{"compound": "delta-gallium selenide", "space_group": "P6_3mc, no. 186", "system": "+1% uniaxial strain along [1-100]", "method": "rVV10", "strain energy [meV atom⁻¹]": 0.617, "uniaxial stress (tension positive) [GPa]": 0.767}
{"compound": "BaMgPd2Zn2", "space_group": "P-3m1, no. 164", "system": "+1% biaxial strain in the (11-20) plane", "method": "PET-OMat-S (machine-learned potential)", "strain energy [meV atom⁻¹]": 1.051, "average in-plane stress (tensile positive) [GPa]": 0.748}
{"compound": "moissanite-6H (silicon carbide)", "system": "+0.8% biaxial strain in the (0001) plane", "method": "PET-OMat-S (machine-learned potential)", "strain energy [meV atom⁻¹]": 2.357, "average in-plane stress (tensile positive) [GPa]": 4.421}
{"compound": "rhombohedral graphite (C)", "space_group": "R-3m", "system": "-0.8% biaxial strain in the (0001) plane", "method": "GFN1-xTB (tight binding)", "strain energy [meV atom⁻¹]": 5.260, "average in-plane stress (tensile positive) [GPa]": -12.54}
{"compound": "ordered Hg0.5Mg0.5Se", "space_group": "Pmc2_1, no. 26", "system": "+3.6% biaxial strain in the (001) plane", "method": "PET-OMAD-S+D3(BJ) (machine-learned potential)", "strain energy [meV atom⁻¹]": 15.40, "average in-plane stress (tensile positive) [GPa]": 2.572}
{"compound": "chalcopyrite ZnSnP2", "space_group": "I-42d", "system": "-0.8% uniaxial strain along [001]", "method": "DFT (LDA)", "strain energy [meV atom⁻¹]": 0.357, "uniaxial stress (tension positive) [GPa]": -0.648}
{"compound": "R-niobium pentoxide", "system": "+1.8% shear strain between [010] and [001]", "method": "DFT-r2SCAN", "strain energy [meV atom⁻¹]": 0.755, "shear component of the stress tensor [GPa]": 0.953}
{"compound": "LuSbI6", "space_group": "C2", "system": "-1% biaxial strain in the (001) plane", "method": "rVV10", "strain energy [meV atom⁻¹]": 0.886, "average in-plane stress (tensile positive) [GPa]": -0.352}
{"compound": "double perovskite Ba2HoSbO6", "system": "-3% biaxial strain in the (001) plane", "method": "DFT-r2SCAN", "remark": "not the ground state; doubtful: the run may have ended in a false, metastable or unconverged electronic or spin state", "strain energy [meV atom⁻¹]": 126.7}
{"compound": "InAlS3", "space_group": "R3c, no. 161", "system": "-1.5% uniaxial strain along [0001]", "method": "DFT-r2SCAN", "strain energy [meV atom⁻¹]": 1.711, "uniaxial stress (tension positive) [GPa]": -1.871}
{"compound": "Rb2AsOF5", "space_group": "I4mm, no. 107", "system": "+1% biaxial strain in the (110) plane, other dimensions held", "method": "DFT-r2SCAN", "strain energy [meV atom⁻¹]": 0.465, "average in-plane stress (tensile positive) [GPa]": 0.421}
{"compound": "ordered In0.5Ga0.25Al0.25N", "space_group": "P-42m, no. 111", "system": "-3% biaxial strain in the (001) plane, other dimensions held", "method": "PET-OMat-S (machine-learned potential)", "strain energy [meV atom⁻¹]": 25.89, "average in-plane stress (tensile positive) [GPa]": -10.95}
{"compound": "ErFe2Si2", "space_group": "I4/mmm, no. 139", "system": "-2% biaxial strain in the (001) plane", "method": "SevenNet-l3i5 (machine-learned potential)", "strain energy [meV atom⁻¹]": 7.735, "average in-plane stress (tensile positive) [GPa]": -3.967}
{"compound": "wolframite-type ScTaO4", "space_group": "P2/c", "system": "+0.75% biaxial strain in the (010) plane", "method": "DFT-r2SCAN", "strain energy [meV atom⁻¹]": 1.377, "average in-plane stress (tensile positive) [GPa]": 2.520}
{"compound": "CaNiF6", "space_group": "R-3, no. 148", "system": "+1.5% uniaxial strain along [1-100]", "method": "r2SCAN+rVV10", "strain energy [meV atom⁻¹]": 0.215, "uniaxial stress (tension positive) [GPa]": 0.388}
{"compound": "ordered Mg0.2Cd0.8Se", "space_group": "R3m, no. 160", "system": "+2.4% biaxial strain in the (0001) plane", "method": "PET-OMAD-S (machine-learned potential)", "strain energy [meV atom⁻¹]": 8.064, "average in-plane stress (tensile positive) [GPa]": 1.923}
{"compound": "NaTl3Br4", "space_group": "Cmmm, no. 65", "system": "+1% uniaxial strain along [010]", "method": "DFT-PBEsol", "strain energy [meV atom⁻¹]": 0.446, "uniaxial stress (tension positive) [GPa]": 0.420}
{"compound": "ZrPtSSe3", "space_group": "P3m1, no. 156", "system": "+2.25% biaxial strain in the (0001) plane", "method": "r2SCAN+D3(BJ)", "strain energy [meV atom⁻¹]": 11.75, "average in-plane stress (tensile positive) [GPa]": 3.569}
{"compound": "Al3P2Sb", "space_group": "I-4m2", "system": "+1% uniaxial strain along [001]", "method": "DFT-r2SCAN", "strain energy [meV atom⁻¹]": 0.572, "uniaxial stress (tension positive) [GPa]": 0.801}
{"compound": "rocksalt aluminum nitride", "system": "+2.4% biaxial strain in the (001) plane", "method": "DFT-PBEsol", "strain energy [meV atom⁻¹]": 13.29, "average in-plane stress (tensile positive) [GPa]": 10.29}
{"compound": "ordered Cs0.25K0.75H", "space_group": "I4/mmm, no. 139", "system": "+0.8% biaxial strain in the (001) plane", "method": "DFT (LDA)", "strain energy [meV atom⁻¹]": 0.297, "average in-plane stress (tensile positive) [GPa]": 0.299}
{"compound": "LaIn2BiTe4", "space_group": "P2/m", "system": "+2.4% biaxial strain in the (001) plane", "method": "BEEF-vdW", "strain energy [meV atom⁻¹]": 5.417, "average in-plane stress (tensile positive) [GPa]": 0.935}
{"compound": "CaAl2O4", "space_group": "P21/m", "system": "+1.2% uniaxial strain along [100]", "method": "PET-OMat-S (machine-learned potential)", "strain energy [meV atom⁻¹]": 1.708, "uniaxial stress (tension positive) [GPa]": 4.247}
{"compound": "Ag7Sn", "space_group": "Fm-3m, no. 225", "system": "+0.5% biaxial strain in the (111) plane", "method": "SevenNet-0 (machine-learned potential)", "strain energy [meV atom⁻¹]": 0.232, "average in-plane stress (tensile positive) [GPa]": 0.394}
{"compound": "Sc6AlN7", "space_group": "Immm, no. 71", "system": "+0.8% biaxial strain in the (001) plane", "method": "r2SCAN+rVV10", "strain energy [meV atom⁻¹]": 2.209, "average in-plane stress (tensile positive) [GPa]": 4.006}
{"compound": "Rb3BAs2", "space_group": "C2/c, no. 15", "system": "+3.6% shear strain between [001] and [010]", "method": "DFT-r2SCAN", "strain energy [meV atom⁻¹]": 1.037, "shear component of the stress tensor [GPa]": 0.265}
{"compound": "orthorhombic cesium lead bromide", "system": "+1.2% uniaxial strain along [100]", "method": "DFT-PBEsol", "strain energy [meV atom⁻¹]": 0.184, "uniaxial stress (tension positive) [GPa]": 0.130}
{"compound": "SrCuTeF", "space_group": "P4/nmm, no. 129", "system": "+2.4% uniaxial strain along [100], other dimensions held", "method": "DFT-PBEsol", "strain energy [meV atom⁻¹]": 3.994, "uniaxial stress (tension positive) [GPa]": 2.609}
{"compound": "MgZn5O6", "space_group": "P-3m1, no. 164", "system": "+0.5% uniaxial strain along [0001]", "method": "mBEEF", "remark": "doubtful: the cell may not be fully relaxed", "strain energy [meV atom⁻¹]": 0.380, "uniaxial stress (tension positive) [GPa]": 0.896}
{"compound": "RbBa2TaO5", "space_group": "Immm, no. 71", "system": "-0.8% biaxial strain in the (010) plane", "method": "SevenNet-l3i5+D3(BJ) (machine-learned potential)", "strain energy [meV atom⁻¹]": 1.384, "average in-plane stress (tensile positive) [GPa]": -1.561}
{"compound": "ScInS2", "space_group": "P6_3/mmc, no. 194", "system": "-3% biaxial strain in the (0001) plane", "method": "r2SCAN+rVV10", "strain energy [meV atom⁻¹]": 15.59, "average in-plane stress (tensile positive) [GPa]": -3.805}
{"compound": "ceria (CeO2)", "space_group": "Fm-3m, no. 225", "system": "+1% biaxial strain in the (001) plane", "method": "DFT-PBEsol", "strain energy [meV atom⁻¹]": 2.868, "average in-plane stress (tensile positive) [GPa]": 3.890}